Computed values

[ωB97M-V//ωB97X-D3(BJ)] gas-phase reaction e + Ru(OAc) → Ru⁺ + OAc + 2e (remark: not checked against measurements; an atom's spin-orbit lowering may be too small): thermochemical threshold energy at 0 K = 10.80 eV
[rev-vdW-DF2] CH2CNC on O-precovered Ru(0001) (9.8 O/nm²), slab area 1.02 × 10⁻¹⁴ cm² per cell (remark: this method missed its lab check on clean surfaces): formation energy (against CH4(g), NH3(g) and H2(g)) = 5.24 eV, change in adsorption energy from the clean surface (positive if weaker) = 1.50 eV
[r2SCAN-D4//ωB97X-D3(BJ)] the gas-phase dissociation EtPO3H2 → CH2P(O)(OH)2 + CH3, parent molecule: ethylphosphonic acid (remark: not checked against measurements): bond dissociation energy at 0 K = 3.48 eV
[LAK on r2SCAN geometries] amorphous In-Ga-Zn-O (In:Ga:Zn = 2:1:1), In atom (with a share of the trapped electrons; neighbours O at 2.08, 2.19, 2.29, 2.49 and 2.51 Å; nearest metal Ga at 2.62 Å; 2.97 Å from the defect) at interstitial H (charge -1; as a hydroxyl; nearest metals In at 2.8 Å, In at 2.8 Å, In at 2.9 Å, In at 3.0 Å and In at 3.1 Å) (remark: such values missed their lab check, which had only other elements; a learned potential made the glass; it may ionize in a larger cell; metals trap two of the electrons, and in HSE06 such forms are almost never as stable as charge +1; includes a lasting rearrangement of the glass): quadrupole coupling C_Q of ¹¹⁵In = -394 MHz, field-gradient asymmetry η = 0.21
[r2SCAN+rVV10] unsupported 4-cation-layer Hf0.5Zr0.5O2 (211) slab cleaved from the antipolar Pbca phase, indexed with a = 10.0 Å, b = 5.2 Å, c = 5.1 Å, alternating Hf/Zr layers, no adsorbates (remark: not checked against measurements): surface stress along the cell's 7.29 Å edge (positive if tensile) = 3.81 N/m, surface stress perpendicular to the cell's 7.29 Å edge (positive if tensile) = 3.86 N/m, magnitude of the shear surface stress along the cell's 7.29 Å edge = 0.13 N/m
[r2SCAN molecular dynamics] alumina, O primary knock-on atom (PKA), corundum-type, 4-fold Al coordination, 190-atom cell, T = 0 K, single 39.1 eV recoil event along [-0.23 1 -0.77 0.51], 55° from the vector to a bonded neighbor, aimed to pass 0.7 Å from the O atom 2.6 Å ahead: distance of the struck atom from its site (at 2.59 fs) = 0.56 Å, distance of the struck atom from its site (at 3.63 fs) = 0.78 Å, distance of the struck atom from its site (at 5.78 fs) = 1.20 Å, distance of the struck atom from its site (at 8.7 fs) = 1.71 Å, distance of the struck atom from its site (at 12.72 fs) = 2.32 Å, distance of the struck atom from its site (at 18.25 fs) = 3.02 Å
[r2SCAN-D4//ωB97X-D3(BJ)] gas-phase ion-pair formation e⁻ + SiMe2Br2 → SiMe2Br⁺ + Br⁻ + e⁻ (remark: not checked against measurements): thermochemical threshold energy at 0 K = 7.51 eV
[r2SCAN + Landauer transport] Zn at the Σ5 (210)[001] symmetric tilt grain boundary in fcc Cu, substituting for Cu, 3.5 solute atoms per nm² (remark: this method missed its lab check on pure metals' clean boundaries; may not be converged): specific resistance added to the clean boundary's = -0.014 fΩ m², specific resistance = 0.127 fΩ m², mean electron reflection probability = 12.8 %, Landauer conductance per area = 1.009 ×10¹⁵ S/m²
[CCSD(T)//PBE0-D3(BJ)] gas-phase reaction Y(tBu)3 → YH(tBu)2 + Me2C=CH2 (remark: not checked against measurements): reaction enthalpy at 298 K = 93.1 kJ/mol
[HSE06 on r2SCAN+rVV10 geometries] rock salt AlN with Ca on 12.5% of the cation sites and Ti on 12.5% of the cation sites, stress-free, one quasi-random Al36Ca6Ti6N48 cell (remark: this method missed its lab check): computed band gap (counting any defect levels) = 2.03 eV
[r2SCAN+rVV10] Si0.5Ge0.5(100)-(2×1), with one Cl on each dimer atom, etch step H(g) → H (on its neighbour Si), with the surface's Ge-Si parted (the first reaction of H• near the Ge-Si dimer bond of (*Si)2(*SiCl)GeCl), at a site where one Si atom starts bonded to Cl at 2.04, Ge at 2.38, Ge at 2.39, Ge at 2.46 Å, 1.22 nm² cell (remark: its electronic state is in doubt; one random arrangement of the alloy): length of the new Si-H bond in the product = 1.49 Å
[detailed balance with unit sticking on r2SCAN+rVV10//rev-vdW-DF2] C2H2/Co(0001) (remark: the same calculation in rev-vdW-DF2 missed its lab check on binding energies): log10 of the desorption rate constant in s⁻¹ (200 °C) = -15.9, log10 of the desorption rate constant in s⁻¹ (300 °C) = -10.2, log10 of the desorption rate constant in s⁻¹ (400 °C) = -6.2